Calculated properties

NbTl$_{2}$O$_{3}$F (space group I4mm, #107); DFT-LDA (remark: doubtful: it relaxed to a cell whose proportions differ from the given one's by over 8%); formation energy -2.32 eV per atom
CdRbCl$_{2}$Br (space group P4/mmm, #123); BLYP; formation energy -1.55 eV per atom
KB$_{2}$SbO$_{6}$ (space group R$\bar{3}$, #148); RPA@r²SCAN; formation energy -2.23 eV per atom
Mn$_{2}$TiP$_{2}$ (space group I4/mmm, #139); r2SCAN meta-GGA; formation energy -0.56 eV per atom
ScAuCd (space group P4/mmm); r2SCAN meta-GGA; formation energy -0.54 eV per atom
Pt$_{2}$RhAl$_{5}$ (space group P3m1, #156); DFT (PBEsol); formation energy -0.42 eV per atom
TaCoAl5 (space group P4/mmm); r2SCAN meta-GGA; formation energy -0.31 eV per atom
Cd$_{3}$Mg$_{2}$Se$_{4}$Te (space group Imm2, #44); r²SCAN+rVV10 (remark: doubtful: it includes the strain energy of another functional's geometry); formation energy -0.93 eV per atom
InMnNb$_{2}$ (space group P4/mmm, #123); DFT (PBEsol); formation energy -0.03 eV per atom
Sn$_{4}$Si$_{7}$C (space group P3m1, #156); vdW-DF (remark: doubtful: it includes the strain energy of another functional's geometry); formation energy 0.47 eV per atom
AlCu$_{4}$ (space group I4/m, #87); LAK (remark: doubtful: it includes the strain energy of another functional's geometry); formation energy -0.12 eV per atom
AlB3N3P (space group P-6m2); r²SCAN+rVV10; formation energy 1.41 eV per atom
Au$_{4}$Ni$_{4}$Zr (space group I4/mmm, #139); PET-OMat-S (machine-learned potential); formation energy -0.12 eV per atom
Zn$_{2}$Hg$_{3}$S$_{5}$ (space group R3m, #160); PET-MAD-S 1.6 (machine-learned potential); formation energy -0.51 eV per atom
Sn$_{3}$W$_{2}$Se$_{10}$ (space group C2/m, #12); DFT-LDA (remark: doubtful: it includes the strain energy of another functional's geometry); formation energy -0.27 eV per atom
GaNiMn (space group P6$_{3}$/mmc, #194); HSE06 hybrid DFT (remark: doubtful: it includes the strain energy of another functional's geometry); formation energy -0.32 eV per atom
Sc$_{2}$Si$_{3}$ (space group Immm, #71); PET-MAD-S 1.6 (machine-learned potential); formation energy -0.66 eV per atom
PdCuNa$_{2}$K$_{2}$S$_{4}$ (space group Cm, #8); r2SCAN meta-GGA; formation energy -0.95 eV per atom
Al$_{4}$NAs$_{3}$ (space group Pmm2, #25); r2SCAN meta-GGA; formation energy -0.67 eV per atom
Sn$_{2}$ScLiO$_{6}$ (space group R3, #146); DFT (PBEsol); formation energy -2.26 eV per atom
CrCs$_{4}$SiBr$_{12}$ (space group R$\bar{3}$m, #166); TM (remark: doubtful: it includes the strain energy of another functional's geometry); formation energy -1.45 eV per atom
D0a Pt$_{3}$Nb; SCAN (remark: doubtful: it includes the strain energy of another functional's geometry); formation energy -0.82 eV per atom
Ti$_{2}$Se$_{3}$Te (space group R3m, #160); DFT-LDA (remark: doubtful: it includes the strain energy of another functional's geometry); formation energy -0.92 eV per atom
Sc3CrN4 (space group P2/c); r2SCAN meta-GGA (remark: not the ground state); formation energy -1.86 eV per atom
MoLaN$_{2}$ (space group R$\bar{3}$m, #166); RPA@r²SCAN (remark: doubtful: it includes the strain energy of another functional's geometry); formation energy -0.68 eV per atom
MnAg$_{2}$Cl$_{4}$ (space group I$\bar{4}$, #82); PET-OMat-S (machine-learned potential); formation energy -0.89 eV per atom
AuPd$_{3}$Zr$_{4}$ (space group Pm, #6); r2SCAN meta-GGA; formation energy -0.65 eV per atom
Mn$_{2}$PdFeN (space group P4/mmm, #123); DFT-LDA (remark: doubtful); formation energy -0.27 eV per atom
Al$_{5}$Co$_{4}$Zr (space group P4/mmm, #123); DFT-LDA (remark: doubtful: it includes the strain energy of another functional's geometry); formation energy -0.62 eV per atom
ZrPdAgTl (space group F-43m); r2SCAN meta-GGA; formation energy -0.26 eV per atom
MgCd2Sn2Se5 (space group R-3m), R-3m order with 20% unlike pairs; DFT (PBEsol); formation energy -0.61 eV per atom
NbLiS$_{2}$ (space group P$\bar{6}$m2, #187); vdW-DF-C09; formation energy -1.62 eV per atom